Task: estimate the CCSD(T)//PBE0-D3(BJ) result for the gas-phase reaction TiMe4 + HF → TiMe3F + CH4 (remark: not checked against measurements; the reactants first form a complex; the barrier from the reactants' complex may be much higher).
Answer: ΔH^‡ at 298 K for one step, referenced to isolated reactants -7.1 kJ mol⁻¹

Task: estimate the vdW-DF2 result for SiH2I2 on clean W(110) (intact molecule, surface coverage 0.88 nm^-2) (remark: at best metastable, as a reacted form is lower in r2SCAN+rVV10).
Answer: shortest Si-W bond length between adsorbate and surface 2.54 Å